Compound  Space group  Case  Functional  Result
GeClF  Pnma, No. 62  (101) facet  r2SCAN meta-GGA  surface energy per unit area 0.1 J/m^2
Ag2SiTe3  Cc, No. 9  temperature: 600, bands: hse06, carriers: holes, doping: 19  r2SCAN's bands fitted to HSE06's (with spin-orbit coupling)  bandgap of the input band structure (HSE06 with SOC) 0.83 eV